Simulation summary

## (110) Mo1 Nb8 V2 surface in C2/m, monoclinic, 8.7 Å film
DFT-r2SCAN results
electronic density of states near the Fermi level (within about 0.2 eV): 1.173 states/eV per atom

## (001) Mg2 Si1 surface in Pnma, orthorhombic, 16.0 Å film
r2SCAN+D4 results
remark: doubtful
work function: 3.6 eV

## (100) LuVO3 perovskite surface, 8.3 Å film
HSEsol results
theoretical E_gap: 2.5 eV

## Pd3 Si4 in C2/m, monoclinic
DFT-r2SCAN results
a-axis lattice constant: 11.95 Å
b-axis lattice constant: 3.672 Å
c-axis lattice parameter: 5.052 Å
ρ_calc: 6.495 g cm⁻³
average nearest-neighbor distance ⟨dNN⟩: 2.438 Å
β (conventional cell): 95.57 degrees

## As1 K1 Li2 in R-3m, rhombohedral
DFT-HSE06 results
theoretical largest eigenvalue gap in the neighborhood of the Fermi level: 1.056 eV
theoretical energy gap between occupied and unoccupied states: 1.056 eV

## IrRhGe4 in Fddd, In substituting for Ge, 1 in 16
DFT (LDA) results
electronic density of states near the Fermi level (within about 0.4 eV): 0.433 states/eV per atom

## Al3 N4 Ti1 in I4/mmm, tetragonal, neutral Al-on-Ti antisite (AlTi), 40-atom cell
MN15-L results
electronic density of states near the Fermi level (within about 0.4 eV): 0.203 states/eV per atom

## ordered Cs0.5Rb0.5S in Imm2, orthorhombic
B3PW91 results
theoretical largest eigenvalue gap in the neighborhood of the Fermi level: 3.322 eV
theoretical energy gap between occupied and unoccupied states: 3.322 eV

## (10-10) Al1 Hf1 Ni1 Pd1 surface in P-3m1, trigonal, 10.8 Å film
DFT-r2SCAN results
average nearest-neighbor distance ⟨dNN⟩: 2.487 Å
height difference between the highest and lowest nuclei in the film: 9.634 Å
minimum distance between any two atoms: 2.383 Å

## Bi1 Cd1 Cl6 K1 in P312, trigonal, neutral F interstitial (F_i), 27-atom cell
DFT-HSE06 results
largest atomic shift in the host crystal: 2.803 Å

## Ba1 Cl6 In1 Li1 in P312, trigonal, neutral O interstitial (O_i), 27-atom cell, from the pure elements
DFT-r2SCAN results
ΔEf: 0.8 eV

## Ge3 Hf3 Zr2 in P63/mcm, hexagonal, Ta atom occupying a Zr lattice site (TaZr), 1 in 8
DFT-HSE06 results
electronic density of states near the Fermi level (within about 0.4 eV): 0.371 states/eV per atom